First-principles data

Formula & Functional & Remark & Result \\
\hline
diffusive transport of silicon along the Σ5[001](210) symmetric tilt GB in tungsten (bcc) & GGA-PBEsol & the same calculation in r2SCAN missed its lab check & energy of the substitutional Si above the most stable state of Si there 0.00 eV; energy of the Si interstitial or interstitialcy above the most stable state of Si there 2.13 eV \\
Si transport along the (10-12)/[1-210] symmetric tilt grain boundary in hexagonal close-packed Ru & GGA-PBEsol & the same calculation in r2SCAN missed its lab check & energy of the substitutional Si above the most stable state of Si there 0.00 eV; energy of the pair of substitutional Si and a vacancy on Ru sites above the most stable state of Si there 1.33 eV; energy of the Si interstitial or interstitialcy above the most stable state of Si there 3.04 eV \\